DFT results

* monoclinic GaIn3Se3Te [#8], two-dimensional (2D) nanosheet, 1 layer: PBEsol+D3(BJ) (remark: doubtful) ionization potential (IP) 5.96 eV
* cadmium stannate, thin film exposing the (010) face, about 10 Å thick, with Ge for the outermost Cd: HSE06@PBE ionization potential (IP) 6.75 eV